Calculated properties

Calculations on Nb4MoSi3 (space group I4/mcm) with r2SCAN yield a ρ × λ (worst axis) of 23.4 ×10⁻¹⁶ Ω m².